Calculated properties

Compound; Space group; Case; Theory; Remark; DOS near E_F (about ±0.2 eV) [states/eV per atom]
BaGa3Al; I4mm; (100) surface, 11.4 Å film; WC; doubtful; 0.478